Crystal; Symmetry; Case; Theory; Result
HoMn2Si2; I4/mmm; -; DFT-r2SCAN; "density of electronic states g(E) within roughly 0.4 eV on either side of the Fermi level 0.694 states/eV per atom; spin polarization near the Fermi level -40.98 %; largest local magnetic moment (spin contribution) 3.880 Bohr magnetons"
AlB2-type TaB2; -; -; DFT-HSE06; density of electronic states g(E) within roughly 0.4 eV on either side of the Fermi level 0.268 states/eV per atom
L10 VIr; -; Ge_Ir, sublattice concentration 1/16; MS-PBEl; density of electronic states g(E) within roughly 0.4 eV on either side of the Fermi level 0.922 states/eV per atom
Hf2TaSnS8; P3m1; -; TASK; density of electronic states g(E) within roughly 0.4 eV on either side of the Fermi level 0.166 states/eV per atom
Mg3LaAl8; P3; -; DFT-PBEsol; density of electronic states g(E) within roughly 0.4 eV on either side of the Fermi level 0.424 states/eV per atom
NiAs-type AlP; -; Li_Al, sublattice concentration 1/18; DFT-r2SCAN; density of electronic states g(E) within roughly 0.4 eV on either side of the Fermi level 0.274 states/eV per atom
1T-TaS2; -; -; HSE06+D3(BJ); density of electronic states g(E) within roughly 0.4 eV on either side of the Fermi level 0.359 states/eV per atom
SnSi7GeC; Cm; -; r2SCAN+SOC; density of electronic states g(E) within roughly 0.4 eV on either side of the Fermi level 0.083 states/eV per atom
TiMo5IrAg; Pmm2; Pt_Ag, sublattice concentration 1/4; DFT-r2SCAN; density of electronic states g(E) within roughly 0.4 eV on either side of the Fermi level 0.940 states/eV per atom
Ca2ZnGa7; P-4m2; -; DFT (LDA); density of electronic states g(E) within roughly 0.4 eV on either side of the Fermi level 0.247 states/eV per atom
TiNi5Cu2; I4/mmm; neutral V_Ti, 32-atom simulation cell; DFT-PBEsol; "density of electronic states g(E) within roughly 0.4 eV on either side of the Fermi level 1.063 states/eV per atom; spin polarization near the Fermi level -15.45 %; net spin magnetization integrated over the cell 2.855 Bohr magnetons; largest local magnetic moment (spin contribution) 0.211 Bohr magnetons"
SnHf2MoS8; C2/m; neutral V_S (next to 2 Hf and 1 Mo), 24-atom simulation cell; DFT-r2SCAN; density of electronic states g(E) within roughly 0.4 eV on either side of the Fermi level 0.333 states/eV per atom
Ti2V2GaS8; Imm2; -; DFT-PBEsol; "density of electronic states g(E) within roughly 0.4 eV on either side of the Fermi level 0.514 states/eV per atom; spin polarization near the Fermi level -1.08 %; largest local magnetic moment (spin contribution) 0.324 Bohr magnetons"
Sc3Pd2Al2Ga2; Pm; -; DFT-PBEsol; density of electronic states g(E) within roughly 0.4 eV on either side of the Fermi level 0.569 states/eV per atom
Ru7Ir5; P3m1; -; r2SCAN-L; density of electronic states g(E) within roughly 0.4 eV on either side of the Fermi level 0.902 states/eV per atom
Co2ZrSi2; I4/mmm; As substituting for Si, 1 in 10; DFT-HSE06; density of electronic states g(E) within roughly 0.4 eV on either side of the Fermi level 0.302 states/eV per atom